{"compound": "Rb₂Pt(CN)₄ (rubidium tetracyanoplatinate)", "space_group": "Imma", "system": "electrons as charge carriers", "method": "r2SCAN + spin-orbit coupling", "Seebeck coefficient α for a doping density of 1e+18/cm³ at 600 K [μV K⁻¹]": -600, "Seebeck coefficient α for a doping density of 1e+19/cm³ at 600 K [μV K⁻¹]": -403, "Seebeck coefficient α for a doping density of 1e+20/cm³ at 600 K [μV K⁻¹]": -218, "Seebeck coefficient α for a doping density of 1e+21/cm³ at 600 K [μV K⁻¹]": -55}
{"compound": "antiperovskite Y₃AlC", "system": "p-type transport", "method": "r2SCAN + spin-orbit coupling", "remark": "The undoped crystal's own electrons and holes change the coefficient by 10 μV/K or more up to 10²⁰ per cm³ at 300 K, up to 10²¹ at 600 K and up to 10²¹ at 900 K, and the second set's often at heavier doping and lower temperature too. Those values, of which some even have their sign reversed, hang on the overlap, and on giving electrons and holes the same relaxation time. r2SCAN can close a real gap. HSE06 gives these bands no gap", "Seebeck coefficient α for a doping density of 1e+18/cm³ at 600 K [μV K⁻¹]": -27, "Seebeck coefficient α for a doping density of 1e+19/cm³ at 600 K [μV K⁻¹]": -25, "Seebeck coefficient α for a doping density of 1e+20/cm³ at 600 K [μV K⁻¹]": -3, "Seebeck coefficient α for a doping density of 1e+21/cm³ at 600 K [μV K⁻¹]": 89}
{"compound": "Li2P2S6", "space_group": "C2/m", "system": "electrons", "method": "r2SCAN + spin-orbit coupling", "Seebeck coefficient α for a doping density of 1e+18/cm³ at 600 K [μV K⁻¹]": -662, "Seebeck coefficient α for a doping density of 1e+19/cm³ at 600 K [μV K⁻¹]": -464, "Seebeck coefficient α for a doping density of 1e+20/cm³ at 600 K [μV K⁻¹]": -270, "Seebeck coefficient α for a doping density of 1e+21/cm³ at 600 K [μV K⁻¹]": -110}
{"compound": "As4 Hf1 Ni3 Pd1 Zr2", "space_group": "Pm", "system": "electrons as charge carriers", "method": "HSE06 + spin-orbit coupling", "Seebeck coefficient α for a doping density of 1e+18/cm³ at 600 K [μV K⁻¹]": 4, "Seebeck coefficient α for a doping density of 1e+19/cm³ at 600 K [μV K⁻¹]": 4, "Seebeck coefficient α for a doping density of 1e+20/cm³ at 600 K [μV K⁻¹]": 0, "Seebeck coefficient α for a doping density of 1e+21/cm³ at 600 K [μV K⁻¹]": -30}
{"compound": "HfTiO4", "space_group": "I41md", "system": "holes", "method": "HSE06 + spin-orbit coupling", "Seebeck coefficient α for a doping density of 1e+18/cm³ at 600 K [μV K⁻¹]": 670, "Seebeck coefficient α for a doping density of 1e+19/cm³ at 600 K [μV K⁻¹]": 472, "Seebeck coefficient α for a doping density of 1e+20/cm³ at 600 K [μV K⁻¹]": 276, "Seebeck coefficient α for a doping density of 1e+21/cm³ at 600 K [μV K⁻¹]": 109}
{"compound": "WO₂F₂ (tungsten difluoride dioxide)", "space_group": "Pmc2₁", "system": "p-type transport", "method": "HSE06 + spin-orbit coupling", "Seebeck coefficient α for a doping density of 1e+18/cm³ at 600 K [μV K⁻¹]": 682, "Seebeck coefficient α for a doping density of 1e+19/cm³ at 600 K [μV K⁻¹]": 483, "Seebeck coefficient α for a doping density of 1e+20/cm³ at 600 K [μV K⁻¹]": 285, "Seebeck coefficient α for a doping density of 1e+21/cm³ at 600 K [μV K⁻¹]": 94}
{"compound": "In2 S2 Se2 Sr1", "space_group": "Cccm", "system": "p-type transport", "method": "r2SCAN + spin-orbit coupling", "Seebeck coefficient α for a doping density of 1e+18/cm³ at 600 K [μV K⁻¹]": 683, "Seebeck coefficient α for a doping density of 1e+19/cm³ at 600 K [μV K⁻¹]": 485, "Seebeck coefficient α for a doping density of 1e+20/cm³ at 600 K [μV K⁻¹]": 290, "Seebeck coefficient α for a doping density of 1e+21/cm³ at 600 K [μV K⁻¹]": 116}
{"compound": "half-Heusler ErNiSb", "space_group": "F-43m", "system": "electrons", "method": "HSE06", "Seebeck coefficient α for a doping density of 1e+18/cm³ at 600 K [μV K⁻¹]": -40, "Seebeck coefficient α for a doping density of 1e+19/cm³ at 600 K [μV K⁻¹]": -410, "Seebeck coefficient α for a doping density of 1e+20/cm³ at 600 K [μV K⁻¹]": -262, "Seebeck coefficient α for a doping density of 1e+21/cm³ at 600 K [μV K⁻¹]": -90}
{"compound": "Ba3 O9 W2", "space_group": "R-3m", "system": "p-type transport", "method": "HSE06 + spin-orbit coupling", "Seebeck coefficient α for a doping density of 1e+18/cm³ at 600 K [μV K⁻¹]": 836, "Seebeck coefficient α for a doping density of 1e+19/cm³ at 600 K [μV K⁻¹]": 638, "Seebeck coefficient α for a doping density of 1e+20/cm³ at 600 K [μV K⁻¹]": 440, "Seebeck coefficient α for a doping density of 1e+21/cm³ at 600 K [μV K⁻¹]": 242}
{"compound": "Ag3InGa2Se6", "space_group": "I-4", "system": "electrons", "method": "HSE06 + spin-orbit coupling", "Seebeck coefficient α for a doping density of 1e+18/cm³ at 600 K [μV K⁻¹]": -311, "Seebeck coefficient α for a doping density of 1e+19/cm³ at 600 K [μV K⁻¹]": -137, "Seebeck coefficient α for a doping density of 1e+20/cm³ at 600 K [μV K⁻¹]": -41}
{"compound": "O8 Sn1 Ti3", "space_group": "Immm", "system": "p-type transport", "method": "r2SCAN + spin-orbit coupling", "Seebeck coefficient α for a doping density of 1e+18/cm³ at 600 K [μV K⁻¹]": 668, "Seebeck coefficient α for a doping density of 1e+19/cm³ at 600 K [μV K⁻¹]": 470, "Seebeck coefficient α for a doping density of 1e+20/cm³ at 600 K [μV K⁻¹]": 275, "Seebeck coefficient α for a doping density of 1e+21/cm³ at 600 K [μV K⁻¹]": 105}
{"compound": "Ba3Zr2O7", "space_group": "I4/mmm", "system": "electrons", "method": "HSE06 + spin-orbit coupling", "Seebeck coefficient α for a doping density of 1e+18/cm³ at 600 K [μV K⁻¹]": -552, "Seebeck coefficient α for a doping density of 1e+19/cm³ at 600 K [μV K⁻¹]": -354, "Seebeck coefficient α for a doping density of 1e+20/cm³ at 600 K [μV K⁻¹]": -166, "Seebeck coefficient α for a doping density of 1e+21/cm³ at 600 K [μV K⁻¹]": -63}
{"compound": "Nb3 S6 Y1", "space_group": "P6₃/mcm", "system": "p-type transport", "method": "r2SCAN + spin-orbit coupling", "remark": "The undoped crystal's own electrons and holes change the coefficient by 10 μV/K or more up to 10¹⁸ per cm³ at 600 K and up to 10¹⁹ at 900 K, and the second set's often at heavier doping and lower temperature too. Those values hang on the gap, and on giving electrons and holes the same relaxation time. r2SCAN usually makes a gap too narrow. HSE06 gives these bands a gap of 0.85 eV", "Seebeck coefficient α for a doping density of 1e+18/cm³ at 600 K [μV K⁻¹]": 395, "Seebeck coefficient α for a doping density of 1e+19/cm³ at 600 K [μV K⁻¹]": 312, "Seebeck coefficient α for a doping density of 1e+20/cm³ at 600 K [μV K⁻¹]": 149, "Seebeck coefficient α for a doping density of 1e+21/cm³ at 600 K [μV K⁻¹]": 73}
{"compound": "Sr₃Al₂O₆ (tristrontium aluminate)", "space_group": "I4/mmm", "system": "electrons as charge carriers", "method": "HSE06 + spin-orbit coupling", "Seebeck coefficient α for a doping density of 1e+18/cm³ at 600 K [μV K⁻¹]": -549, "Seebeck coefficient α for a doping density of 1e+19/cm³ at 600 K [μV K⁻¹]": -354, "Seebeck coefficient α for a doping density of 1e+20/cm³ at 600 K [μV K⁻¹]": -181, "Seebeck coefficient α for a doping density of 1e+21/cm³ at 600 K [μV K⁻¹]": -71}
{"compound": "Sr₂Ta₂O₇ (strontium pyrotantalate)", "space_group": "Cmcm", "system": "electrons as charge carriers", "method": "HSE06 + spin-orbit coupling", "Seebeck coefficient α for a doping density of 1e+18/cm³ at 600 K [μV K⁻¹]": -590, "Seebeck coefficient α for a doping density of 1e+19/cm³ at 600 K [μV K⁻¹]": -392, "Seebeck coefficient α for a doping density of 1e+20/cm³ at 600 K [μV K⁻¹]": -202, "Seebeck coefficient α for a doping density of 1e+21/cm³ at 600 K [μV K⁻¹]": -74}
{"compound": "CaGaTaO5", "space_group": "C2/c", "system": "electrons", "method": "r2SCAN + spin-orbit coupling", "Seebeck coefficient α for a doping density of 1e+18/cm³ at 600 K [μV K⁻¹]": -608, "Seebeck coefficient α for a doping density of 1e+19/cm³ at 600 K [μV K⁻¹]": -411, "Seebeck coefficient α for a doping density of 1e+20/cm³ at 600 K [μV K⁻¹]": -229, "Seebeck coefficient α for a doping density of 1e+21/cm³ at 600 K [μV K⁻¹]": -116}